Crystal, Space group, Case, Functional, Calculated band gap [eV], observed
chalcopyrite CuAlSe₂, I4̄2d, uniaxial [110] strain of +1.5%, TASK, 2.20, "unstrained CuAlSe2 (chalcopyrite, I-42d): band gap = 2.65 eV (110 K)"
Ni₅SbTe₂, I4/mmm, -, rev-vdW-DF2, 0.00, -
ordered Sn₀.₁Si₀.₃Ge₀.₆, Cm, at 4 GPa, hybrid DFT (HSE06), 0.84, -
Al2B3N5, R3m, -, DD-RSH-CAM, 4.90, -
BaBiO₃, R3, -, hybrid DFT (HSE06), 2.76, -
ordered Sn₀.₂₅Si₀.₇₅, P3m1, -, r2SCANh, 0.57, -
CdCN2, R-3m, -, hybrid DFT (HSE06), 3.65, -
CsGeTeS₂, P1, -, hybrid DFT (HSE06), 2.11, -
SrGe2Te3, P-3m1, on the lattice of SrSn2Te3, hybrid DFT (HSE06), 1.55, -
SrCo2P2, P3221, on the lattice of SrIr2P2, DFT-PBEsol, 0.00, -
Ca6S5Se, C2/m, at 2 GPa, DFT (r2SCAN), 2.65, -
VMoF₆, R3̄, uniaxial [112̄0] strain of +1.5%, hybrid DFT (HSE06), 2.48, -
Sr₂Ag₂Se₃, C2/m, -, HISS+SOC, 2.13, -
L10-ordered IrMn, -, "+2.25% strain along [001], no Poisson relaxation", hybrid DFT (HSE06), 0.00, -
InP, -, "(110) plane strained biaxially by +2%, remaining dimensions unchanged", hybrid DFT (HSE06), 1.04, "unstrained InP (cubic (-43m), F-43m): band gap = 1.35 eV"
Cs2AgCl, Cmcm, -, DFT (LDA), 0.00, -
Li₂SrGeSe₂S₂, Fmm2, -, DSH, 3.59, -
TiRu₂, Cmmm, -, PBEsol+DMFT, 0.00, -
HfPtHg, P2₁/m, -, DFT (LDA), 0.00, -
NaCdIrH6, F-43m, -, HISS+SOC, 5.15, -
Nb₂Ta₄Mo₃, P3̄m1, using the Nb₂W₄Mo₃ cell parameters, DFT (r2SCAN), 0.00, -
BaSrSTe, R3m, -, hybrid DFT (HSE06), 2.38, -
LaCuGa, C2/m, -, hybrid DFT (HSE06), 0.00, -
Li2Mg2TlGaO6, C2, -0.75% biaxial strain in the (001) plane, hybrid DFT (HSE06), 3.19, -
Pb₂TiSnO₆, P4mm, -, TPSSh, 2.48, -
CsKAg₂O₄, C2, -, TM, 1.39, -
CdY₄Zn₂Al, R3̄m, -, hybrid DFT (HSE06), 0.00, -
ordered Sr₀.₅Ca₀.₅N₂, C2, -, DFT (LDA), 0.00, -
Sc2HfC2, Immm, -, DFT (r2SCAN), 0.00, -
Na₄GaICl₄, C2/m, -, hybrid DFT (HSE06), 4.59, -
Mo₂CoB₂, Immm, under biaxial strain of -0.5% in the (001) plane, rev-vdW-DF2, 0.00, -
Fr₂AgGaF₆, Fm3̄m, -, DD-PBE0, 6.97, -